SrTiO₃-based perovskite alloy with 1 Y on the Ti sublattice and 1 F on the O sublattice per 8 formula units, lowest arrangement found, stress-free, space group P1, pseudocubic axes a ≤ b ≤ c / r2SCAN+rVV10 (remark: not checked against measurements) / cell parameter a: 3.947 angstrom / cell length b: 3.950 angstrom / c: 3.965 angstrom / V/f.u.: 61.83 Å³ / average cation–anion–cation bond angle between linked octahedra: 164.0 ° / maximum deviation from 90° of the angles between lattice vectors: 0.2 °
GaN:Dy (33.3 cat%), layered hexagonal structure with the layers fixed flat, stress-free, one quasi-random Ga32Dy16N48 cell / DFT-LDA (remark: not checked against measurements) / unit-cell parameter a: 3.510 angstrom / lattice parameter c: 4.741 angstrom